Simulation summary

Q: What does DFT (r2SCAN) give for HfSc₂N₃ (Immm)?
A: The surface energy of the lowest termination of the easiest face is 1.53 J/m² and the work function of the lowest termination of the easiest face is 1.96 eV.

Q: What does DFT (r2SCAN) give for Sc₄Ge₃ (I4̄3d)?
A: The density is 4.69 g/cm³, the energy above competing phases is -3 meV/atom, the cohesive energy is 4.89 eV/atom and the states at Fermi level is 0.11 per eV per atom.

Q: What does r2SCAN+rVV10 give for Ta₈TlCs₁₅I₄₈ (Cm)?
A: The volume is 41.8 Å³/atom.

Task: estimate the r2SCAN+rVV10 result for RhTbSb (Pnma) (remark: 4f moments left out).
Answer: net moment 0.00 μB/atom

Q: What does DFT (r2SCAN) give for Rh₃Ni₃Hf₂ (Pmmm)?
A: The shear modulus is 107 GPa and the Young's modulus is 274 GPa.

Q: What does r2SCAN+D4 give for Y4As3 (R-3m)?
A: The exfoliation energy is 106.84 meV/Å².

Task: estimate the r2SCAN, with a whole hole result for ZrY₅N₆ (C2/m) (element: N, hole: whole).
Answer: first inflection of the N K edge with a whole hole 396.5 eV, first peak of the N K edge with a whole hole 400.5 eV, cross-section at the first peak of the N K edge with a whole hole 1.411 Mb and tallest peak of the N K edge with a whole hole 400.5 eV

Task: estimate the r2SCAN, against HSE06's band edges result for interstitial Br in orthorhombic GeS2 (Fdd2) (remark: relaxed again to a c axis 8% longer than its try's).
Answer: defect's donor level, below the conduction-band bottom 1.90 eV, defect's acceptor level, above the valence-band top 1.70 eV and defect's deepest level, from the nearer band edge 1.70 eV

Q: What does DFT (r2SCAN) give for ZnMgSeS (P3m1)?
A: The electronic permittivity by r2SCAN is 4.92.

Q: What does DFT (r2SCAN) give for a neutral O-site vacancy (V(O)) in InLa₂O₂ (I4/mmm) (O-rich conditions)?
A: The defect formation energy is 6.16 eV.

Q: What does DFT (r2SCAN) give for Ru₃TiO₈ (Immm) (remark: the magnetic order is undecided)?
A: The largest atomic moment is 1.03 μB, the magnetisation is 0.00 T and the size of the spin polarisation at Fermi level is 0.00 %.

Q: What does DFT (r2SCAN) give for Zn₃Na₂F₈(311̄) surface (C2/m)?
A: The surface energy is 0.42 J/m2.

Task: estimate the r2SCAN+rVV10 result for ThLi₂Te₃ (C2/m).
Answer: net moment 0.00 μB/atom

Task: estimate the hybrid DFT (HSE06) result for Bi₃DyO₆ (R3̄) (remark: 4f levels left out).
Answer: calculated band gap 3.49 eV

Task: estimate the hybrid DFT (HSE06) result for Zn₂CdMgSe₄ (I4̄).
Answer: calculated least direct gap 2.47 eV

Q: What does DFT (r2SCAN) give for Co₂FeB(110) surface (Pnma)?
A: The adsorption energy of whole H2O in r2SCAN is -0.67 eV.